Computed values

compound; case; functional; remark; result
Cl substituting for Al at the coincidence interface of Al3Sc(111) with Si-terminated 3C-SiC(111); one solute per 1.16 nm² of interface, lattice-matched at 4:13 surface cells with a 13.9° twist, mismatch strain of 4.1% and 4.1% taken up by SiC; r2SCAN; "not checked against measurements; an idealized interface, with no sites tried inside the SiC; the conductor would break within itself first"; ΔEFS of a substitutional solute, bulk Al3Sc site to Al3Sc fracture surface (negative if bound) -3.37 eV
Sc substituting for Al at the coincidence interface of Al3Sc(111) with Ta-terminated WC-type TaN(0001); one antisite atom per 0.87 nm², matched at 1:4 surface cells, rotated by 0°, TaN strained by -1.6% and -1.6%; r2SCAN; "not checked against measurements; an idealized interface, with no sites tried inside the TaN; the host has moments that may be an artifact; the conductor would break within itself first"; surface segregation energy of an antisite defect in bulk Al3Sc to the Al3Sc fracture surface, negative if bound -0.68 eV
S-for-Al substitution at the coincidence-type interphase boundary between (111)-oriented Al3Sc and (0001)-oriented Ru; solute coverage 1 atom per 0.87 nm², 3:13 coincidence cell, 16.1° rotation, Ru strained 2.7% and 2.7%; r2SCAN; "not checked against measurements; an idealized interface, with no sites tried inside the Ru; the two sides sheared, so it depends on the coverage; the conductor would break within itself first"; free-surface segregation energy from a substitutional site in bulk Al3Sc (negative if bound) (solute on the Ru fracture surface) -2.44 eV
S substituting for Sc at the metastable form of the coincidence interface of Al3Sc(111) with N-terminated wurtzite AlN(000-1); one solute per 1.16 nm² of interface, lattice-matched at 4:13 surface cells with a 13.9° twist, mismatch strain of 3.2% and 3.2% taken up by AlN; r2SCAN; "not checked against measurements; an idealized interface, with no sites tried inside the AlN; the clean interface may be only metastable; the conductor would break within itself first; the fracture surfaces are metastable"; ΔEFS of a substitutional solute, bulk Al3Sc site to Al3Sc fracture surface (negative if bound) -4.40 eV
Al substituting for Sc at the Al3Sc(111)/N-terminated TiN(111) coincidence interface; Γ = 1/0.87 nm⁻² (antisite atoms), 1:4 surface-cell registry, azimuthal rotation 0°, TiN strained -3.4% and -3.4%; r2SCAN; "not checked against measurements; an idealized interface, with no sites tried inside the TiN; may not be fully relaxed; the conductor would break within itself first"; free-surface segregation energy from a substitutional site in bulk Al3Sc (negative if bound) (antisite atom on the TiN fracture surface) -2.61 eV
Cu_Al at the Al3Sc(111)/α-quartz SiO2(0001) coincidence interface with O-terminated SiO2; one solute per 0.87 nm² of interface, lattice-matched at 3:4 surface cells with a 30° twist, mismatch strain of 1.7% and 1.7% taken up by SiO2; r2SCAN; "not checked against measurements; an idealized interface, with no sites tried inside the SiO2; the partner has distorted; a lower structure may exist; the conductor would break within itself first; the fracture surfaces are metastable; the bare oxygen-rich face may have a lower form"; ΔEFS of a substitutional solute, bulk Al3Sc site to Al3Sc fracture surface (negative if bound) 0.07 eV